DFT results

Calculations on Co substituting for Al at the coincidence interface of Al3Sc(111) with two sheets of graphene (lowest-energy site, 1 solute per 0.87 nm², 3:16 surface-cell match, 30° rotation, graphene strained 1.8% and 1.8%) with r2SCAN+rVV10 (remark: an idealized interface, with no sites tried inside the graphene) yield a shortest Co–Al interatomic distance involving the solute of 2.77 Å, a shortest Co–Sc interatomic distance involving the solute of 2.85 Å, a Co solute charge from Bader analysis of -0.97 e, a Hirshfeld-partitioned magnetic moment of solute Co of 1.65 Bohr magnetons and a volume of the Voronoi polyhedron around the Co solute of 16.1 Å³.